First-principles data

crystal, symmetry, case, method, remark, result
Ga5Al2SbAs6, R3m, +3% uniaxial strain along [11-20], PBEsol, -, frequency of the lowest Γ-point optical mode (negative values denote imaginary frequencies) 30.79 cm⁻¹
Cd2Zn3Se3Te2, R3m, (11-20) in-plane biaxial strain of -0.5%, Stillinger-Weber (force field), -, strain energy Es 0.440 meV atom⁻¹; average in-plane stress (tensile positive) -0.520 GPa
Pb2Zn2Se3Te, R3m, -, r2SCAN, -, calculated density 5.997 g/cc; average distance from each atom to its closest neighbor 2.662 angstrom; cell parameter a 4.218 angstrom; unit cell dimension c 49.05 angstrom; mean bond length between the Pb site and its 4 nearest neighbours 2.968 angstrom
Mn3Co4Ge, I4/mmm, (100) in-plane biaxial strain of +1.6%, HSE06, -, calculated band gap 0.00 eV
MgZn2S2Se, P3m1, (0001) in-plane biaxial strain of +0.5%, PET-OMat-S (machine-learned potential), -, "κl,avg (300 K) 11.77 W/m·K; basal-plane (⊥ c) lattice thermal conductivity at T = 300 K 13.05 W/m·K; c-axis κ_lat at 300 K 9.198 W/m·K; isotopically pure lattice thermal conductivity κ_pure at 300 K, averaged over x, y and z 12.29 W/m·K"
TiIr2In, I4/mmm, same cell size and shape as HfIr2In, BLYP, -, D(E) averaged from about 0.2 eV below to about 0.2 eV above EF 0.342 states/eV per atom; average electron speed at the Fermi level 5.868 10⁵ m/s
argutite (germanium oxide), -, "+2% strain along [110], no Poisson relaxation", LDA, -, strain energy Es 5.587 meV atom⁻¹; σ_uniaxial (tensile > 0) 9.465 GPa
I8BrCl3, P1, -1.5% biaxial strain in the (100) plane, DD-r2SCANH, -, calculated minimum direct band gap 2.660 eV
HfTi3N4Br4, Pm, -, MACE-MPA-0+D3(BJ) (machine-learned potential), -, B0 54 GPa
WCo2Ni, P4/mmm, same cell size and shape as TiCo2Ni, LDA, -, D(E) averaged from about 0.2 eV below to about 0.2 eV above EF 0.653 states/eV per atom; average electron speed at the Fermi level 2.334 10⁵ m/s; largest on-site spin moment 0.000 μ_B
Ca3MnC4, C2/m, -, MACE-MPA-0 (machine-learned potential), -, ΔHf -0.07 eV/atom
LaPt3Zn2, P6/mmm, -, HSE06, -, frequency of the lowest Γ-point optical mode (negative values denote imaginary frequencies) -32.48 cm⁻¹
TaMnRu2, P4/mmm, -, AM05, -, magnetic moment per atom 0.96 μB per atom
Mg4SiGeO8, F-43m, -, PBEsol, -, hole effective mass (harmonic mean over directions) 2.129 m₀; Voigt–Reuss–Hill shear modulus 107.6 GPa; polycrystalline Young's modulus (Hill) 267.6 GPa; highest zone-center phonon frequency of the computed cell 778.6 cm⁻¹; formation energy referenced to the Fd-3m phases of Mg2SiO4 and Mg2GeO4 4.437 meV atom⁻¹; VRH Poisson's ratio 0.243
Cs2SrMgBr6, Fm-3m, -, HSE06, without LO-TO splitting, ω_max(Γ) 215 cm⁻¹
CdPtSn2O6, Cmmm, at a pressure of 6 GPa, optB88-vdW, -, calculated band gap 0.00 eV